DFT results

| Formula | Symmetry | Case | Functional | Result |
|---|---|---|---|---|
| 4H-SiC | P63mc | Ga on C's site, 4H polytype, hexagonal (h) C site, charge -1 | r²SCAN | on-site force constant of Ga (softest direction) 25.0 eV/Å²; on-site force constant of Ga (intermediate direction) 26.5 eV/Å²; on-site force constant of Ga (stiffest direction) 26.5 eV/Å² |
| beta-gallium oxide | C2/m | Ga_oct site | r²SCAN | on-site force constant of Ga (softest direction) 13.7 eV/Å²; on-site force constant of Ga (intermediate direction) 18.4 eV/Å²; on-site force constant of Ga (stiffest direction) 19.8 eV/Å² |
| cubic boron arsenide | - | Ga on the B site, charge state q = 0 | HSE | on-site force constant of Ga (in any direction) 17.9 eV/Å² |